{"compound": "Sr2Eu(PO4)2", "space_group": "R-3m, rhombohedral", "method": "DFT-HSE06", "calculated electronic band gap [eV]": 3.4}
{"compound": "Sr3BN3", "space_group": "P4/mmm, tetragonal", "method": "DFT-HSE06", "calculated electronic band gap [eV]": 1.3}
{"compound": "ordered Hg0.5Zn0.5Se2C2N2", "space_group": "I-4, tetragonal", "method": "DFT-HSE06", "calculated electronic band gap [eV]": 3.3}
{"compound": "NaUBr6", "space_group": "C2/c, monoclinic", "method": "r2SCAN+rVV10", "calculated electronic band gap [eV]": 1.6}
{"compound": "CaAgZn2F8", "space_group": "I-4m2, tetragonal", "method": "DFT-r2SCAN", "calculated electronic band gap [eV]": 0.8}
{"compound": "Li4RhTiO6", "space_group": "C2", "method": "DFT-HSE06", "calculated electronic band gap [eV]": 1.7}
{"compound": "LiCr2S4", "space_group": "Fd-3m, cubic", "method": "DFT-HSE06", "calculated electronic band gap [eV]": 0.0}
{"compound": "ZrVO4", "space_group": "I41md, tetragonal", "method": "DFT-HSE06", "calculated electronic band gap [eV]": 2.1}
{"compound": "Cs3Rb3NiF8", "space_group": "R-3m, rhombohedral", "method": "DFT-HSE06", "calculated electronic band gap [eV]": 4.7}
{"compound": "ullmannite-type IrSbSe", "space_group": "P213, cubic", "method": "GW (G0W0@r2SCAN)", "calculated electronic band gap [eV]": 1.8}
{"compound": "Ag2MnGaSe4", "space_group": "I-4, tetragonal", "method": "DFT-HSE06", "calculated electronic band gap [eV]": 0.0}
{"compound": "Li4SrBr6", "space_group": "Cmcm, orthorhombic", "method": "DFT-HSE06", "calculated electronic band gap [eV]": 5.7}